PtCoWTi (space group Pmmm), neutral cobalt vacancy defect, supercell size: 32 atoms, reference: pure elements
functional: r2SCAN
energy of formation: 2.10 eV

In2Ga2S5Se (space group C2), neutral S vacancy (site 1 of 3), 30-atom cell, from the pure elements
functional: r2SCAN+D3(BJ)
energy of formation: 1.64 eV